Relaxed structures from a DFT study of SiH3 adsorbed on Si(111), with one H on each top Si atom

They can include metastable forms and reference structures, such as a clean host or a free molecule. Learned potentials proposed many of the starting structures, and made any amorphous part.

A slab (H21Si55, net moment 1 μB), relaxed in r2SCAN+rVV10 with the first 27 atoms held:
76
Lattice="11.531 0 0 -5.7655 9.9862 0 0 0 27" pbc="T T F"
H 1.922 1.11 5
H 5.766 1.11 5
H 9.609 1.11 5
H 0 4.438 5
H 3.844 4.438 5
H 7.687 4.438 5
H -1.922 7.767 5
H 1.922 7.767 5
H 5.766 7.767 5
Si 1.922 1.11 6.496
Si 5.766 1.11 6.496
Si 9.609 1.11 6.496
Si 0 4.438 6.496
Si 3.844 4.438 6.496
Si 7.687 4.438 6.496
Si -1.922 7.767 6.496
Si 1.922 7.767 6.496
Si 5.766 7.767 6.496
Si 0 0 7.28
Si 3.844 0 7.28
Si 7.687 0 7.28
Si -1.922 3.329 7.28
Si 1.922 3.329 7.28
Si 5.766 3.329 7.28
Si -3.844 6.657 7.28
Si 0 6.657 7.28
Si 3.844 6.657 7.28
Si 3.842 0.016 9.642
Si 11.522 0.001 9.63
Si 1.918 3.326 9.64
Si 5.762 3.323 9.625
Si 9.605 3.32 9.63
Si 0.014 6.647 9.643
Si -3.831 6.664 9.6
Si 3.837 6.658 9.625
Si 1.914 9.981 9.63
Si 5.776 5.553 10.348
Si -0.004 2.216 10.433
Si 7.681 2.213 10.42
Si -1.928 5.544 10.393
Si -3.849 8.872 10.393
Si -0.008 8.871 10.421
Si 3.835 8.873 10.419
Si 3.841 2.242 10.46
Si 1.942 5.533 10.46
Si -1.976 5.539 12.732
Si 5.8 5.568 12.653
Si -3.877 8.831 12.731
Si -0.01 2.213 12.791
Si 3.822 2.201 12.831
Si 7.667 2.203 12.773
Si 1.9 5.536 12.831
Si -0.024 8.861 12.773
Si 3.82 8.868 12.772
Si 1.9 1.039 13.512
Si 9.594 1.1 13.539
Si 7.64 4.429 13.503
Si -0.069 4.454 13.511
Si -1.955 7.746 13.516
Si 5.734 7.73 13.503
Si 5.755 1.088 13.558
Si 1.901 7.766 13.558
Si 3.407 4.183 14.036
H 4.618 4.874 14.598
H 1.91 0.952 15.003
H 9.588 1.096 15.034
H -0.138 4.506 15.002
H 7.615 4.473 14.998
H -1.967 7.739 15.012
H 5.759 7.686 14.998
H 5.782 1.075 15.053
H 1.904 7.796 15.053
Si 2.513 3.667 16.171
H 1.233 2.929 16.262
H 3.567 2.879 16.867
H 2.362 4.972 16.87

A slab (H21Si55, net moment 1 μB), relaxed in r2SCAN+rVV10 with the first 27 atoms held:
76
Lattice="11.531 0 0 -5.7655 9.9862 0 0 0 27" pbc="T T F"
H 1.922 1.11 5
H 5.766 1.11 5
H 9.609 1.11 5
H 0 4.438 5
H 3.844 4.438 5
H 7.687 4.438 5
H -1.922 7.767 5
H 1.922 7.767 5
H 5.766 7.767 5
Si 1.922 1.11 6.496
Si 5.766 1.11 6.496
Si 9.609 1.11 6.496
Si 0 4.438 6.496
Si 3.844 4.438 6.496
Si 7.687 4.438 6.496
Si -1.922 7.767 6.496
Si 1.922 7.767 6.496
Si 5.766 7.767 6.496
Si 0 0 7.28
Si 3.844 0 7.28
Si 7.687 0 7.28
Si -1.922 3.329 7.28
Si 1.922 3.329 7.28
Si 5.766 3.329 7.28
Si -3.844 6.657 7.28
Si 0 6.657 7.28
Si 3.844 6.657 7.28
Si 0 0 9.629
Si 3.845 0.002 9.633
Si 7.687 0 9.632
Si -1.92 3.33 9.626
Si 1.921 3.33 9.627
Si 5.765 3.327 9.633
Si -3.842 6.656 9.628
Si 0 6.654 9.626
Si 3.844 6.657 9.629
Si 0 2.219 10.412
Si 3.84 2.221 10.424
Si 7.691 2.221 10.415
Si -1.92 5.547 10.416
Si 1.922 5.547 10.414
Si 5.767 5.547 10.413
Si -3.842 8.875 10.412
Si 0.001 8.872 10.415
Si 3.844 8.876 10.416
Si -0.001 2.219 12.763
Si 3.839 2.222 12.786
Si 7.694 2.222 12.773
Si -1.92 5.547 12.767
Si 1.923 5.548 12.764
Si 5.769 5.548 12.763
Si -3.843 8.872 12.761
Si 0.001 8.869 12.773
Si 3.845 8.876 12.767
Si 1.915 1.101 13.526
Si 5.77 1.107 13.459
Si 9.614 1.107 13.532
Si 0.003 4.437 13.53
Si 3.847 4.447 13.532
Si 7.689 4.441 13.533
Si -1.923 7.765 13.533
Si 1.926 7.764 13.533
Si 5.768 7.765 13.527
H 1.885 1.078 15.021
H 9.621 1.108 15.028
H 0.004 4.435 15.025
H 7.688 4.445 15.028
H 3.853 4.479 15.026
H -1.929 7.765 15.028
H 1.929 7.759 15.028
H 5.771 7.765 15.023
H 4.336 1.903 16.195
H 2.33 3.054 16.919
Si 3.424 2.147 17.34
H 2.852 0.857 17.795
H 4.185 2.771 18.449

A slab (H21Si55, net moment 1 μB), relaxed in r2SCAN+rVV10 with the first 27 atoms held:
76
Lattice="11.531 0 0 -5.7655 9.9862 0 0 0 27" pbc="T T F"
H 1.922 1.11 5
H 5.766 1.11 5
H 9.609 1.11 5
H 0 4.438 5
H 3.844 4.438 5
H 7.687 4.438 5
H -1.922 7.767 5
H 1.922 7.767 5
H 5.766 7.767 5
Si 1.922 1.11 6.496
Si 5.766 1.11 6.496
Si 9.609 1.11 6.496
Si 0 4.438 6.496
Si 3.844 4.438 6.496
Si 7.687 4.438 6.496
Si -1.922 7.767 6.496
Si 1.922 7.767 6.496
Si 5.766 7.767 6.496
Si 0 0 7.28
Si 3.844 0 7.28
Si 7.687 0 7.28
Si -1.922 3.329 7.28
Si 1.922 3.329 7.28
Si 5.766 3.329 7.28
Si -3.844 6.657 7.28
Si 0 6.657 7.28
Si 3.844 6.657 7.28
Si 0 -0.001 9.627
Si 3.844 0 9.629
Si 7.687 0 9.629
Si -1.922 3.33 9.63
Si 1.923 3.329 9.629
Si 5.766 3.329 9.629
Si -3.843 6.656 9.63
Si -0.001 6.657 9.63
Si 3.844 6.657 9.628
Si 0.001 2.218 10.411
Si 3.845 2.219 10.416
Si 7.688 2.218 10.415
Si -1.921 5.548 10.423
Si 1.923 5.548 10.416
Si 5.766 5.548 10.415
Si -3.844 8.876 10.413
Si 0.001 8.876 10.417
Si 3.845 8.876 10.414
Si 0.001 2.214 12.761
Si 3.845 2.218 12.768
Si 7.688 2.218 12.766
Si -1.922 5.548 12.779
Si 1.925 5.549 12.768
Si 5.766 5.547 12.767
Si -3.844 8.877 12.763
Si 0.001 8.876 12.768
Si 3.846 8.876 12.765
Si 1.923 1.108 13.528
Si 5.767 1.109 13.53
Si 9.611 1.109 13.528
Si 0.005 4.432 13.52
Si 3.846 4.437 13.53
Si 7.685 4.435 13.532
Si -1.923 7.772 13.531
Si 1.925 7.768 13.529
Si 5.768 7.766 13.528
H 1.92 1.108 15.023
H 5.768 1.109 15.026
H 9.614 1.111 15.024
H 0.019 4.41 15.024
H 3.845 4.438 15.026
H 7.672 4.427 15.027
H -1.932 7.789 15.025
H 1.935 7.773 15.024
H 5.769 7.767 15.024
H -2 5.454 16.684
H 0.121 6.669 16.716
Si -0.656 5.552 17.305
H -0.758 5.69 18.78
